Simulation summary

Mn₂Co₂RhPtAl₂ (space group P-4m2)
functional: DFT-r2SCAN
Mn magnetic moment: 3.46 Bohr magnetons
Rh magnetic moment: 0.25 Bohr magnetons
Pt magnetic moment: 0.19 Bohr magnetons
Al magnetic moment: -0.09 Bohr magnetons

ZrPt₂ (space group Pnma)
functional: DFT-r2SCAN
unscreened free-electron (Drude) plasma energy: 2.25 eV
minimum principal-axis bare plasma energy ħω_p,min: 2.18 eV
lowest plasmon energy: 13.04 eV
solar absorptance at zero transmittance: 45 %
luminous transmittance of a 10 nm thick film: 22 %
hyperbolic bandwidth: 0.00 eV

Ba₂ErNbO₆ (space group Fm-3m)
functional: r²SCAN shifted to the HSE06 gap
direct absorption onset at α = 10 μm⁻¹: 4.93 eV
direct absorption coefficient at 589 nm: 0.00 per μm
ideal solar cell efficiency η (thickness L = 0.5 μm, direct absorption): 0.0 %

Sc2AsSe (space group P63/mmc)
functional: DFT-r2SCAN
ρλ along the worst axis: 47.9 ×10⁻¹⁶ Ω m²

Ca₂RhIrSb₂ (space group Ibam), 121Sb Mössbauer spectrum
functional: DFT-r2SCAN
δ(Sb) relative to InSb: 1.82 mm/s
Mössbauer quadrupole coupling of antimony: 4.51 mm/s
principal EFG component V_zz at the Sb site: -10.3 ×10²¹ V/m²
(V_xx − V_yy)/V_zz at the Sb site: 0.10

Ba₃In₄Bi₂ (space group C2/m)
functional: r²SCAN+rVV10
bare plasma frequency ω_pl: 1.29 eV
r.m.s. Fermi speed: 3.47 ×10⁵ m/s
ρ·λ: 111 ×10⁻¹⁶ Ω m²
smallest intraband plasma frequency: 0.95 eV
ω_p,max: 1.63 eV
resistivity–mean free path product along the best axis: 72.8 ×10⁻¹⁶ Ω m²

Fr2NpF6 (space group P-3m1)
functional: DFT-HSE06
calculated E_g^dir: 4.15 eV

SnGe₇Te₈ (space group R3m), 119Sn Mössbauer spectrum
functional: r²SCAN+rVV10
δ(Sn) relative to CaSnO₃ or SnO₂: 3.31 mm/s
QS(Sn): 0.21 mm/s
principal EFG component V_zz at the Sn site: -2.48 ×10²¹ V/m²
(V_xx − V_yy)/V_zz at the Sn site: 0.00